Computed values

formula & symmetry & case & method & DOS near E_F (about ±0.2 eV) [states/eV per atom] \\
\hline
Ca6Mg2O(111) & Fm-3m & 11.7 Å thick layer & DFT-PBEsol & 0.900 \\
NbWMo & - & thin (110)-oriented layer, ~8 Å slab cut parallel to {10-10} of the hexagonal parent structure, with Al occupying the outermost W sites & DFT-HSE06 & 0.633 \\